RPBE//rev-vdW-DF2 gives the reaction 2 Ni(iPr-amd)2(g) + SiHCl3(g) + 7 H2(g) → Ni2Si(s) + 4 CH3CH(CH3)NCHCH3(g) + 6 C2H4(g) + 3 HCl(g) + 4 NH3(g) (iPr-amd: N,N'-diisopropylacetamidinate) (remark: this method missed its lab check, putting depositions too far uphill) an electronic reaction energy of -0.99 eV, a reaction free energy with each gas at 1 bar (200 °C) of -7.31 eV, a reaction free energy with each gas at 1 bar (300 °C) of -8.67 eV and a reaction free energy with each gas at 1 bar (400 °C) of -9.99 eV.

rev-vdW-DF2 predicts that the overall reaction MoI4(g) + 2 SiH4(g) = MoSi2(s) + 4 H2(g) + 2 I2(g) (remark: this method missed its lab check, putting depositions too far uphill) has an electronic reaction energy of -0.84 eV, a reaction free energy with each gas at 1 bar (200 °C) of -2.32 eV, a reaction free energy with each gas at 1 bar (300 °C) of -2.59 eV and a reaction free energy with each gas at 1 bar (400 °C) of -2.88 eV.